Calculated properties

| Crystal | Symmetry | Functional | Formation energy [eV per atom] |
|---|---|---|---|
| Ag2 Ba1 Se4 Si1 | I-42m, No. 121 | DFT (PBEsol) | -0.77 |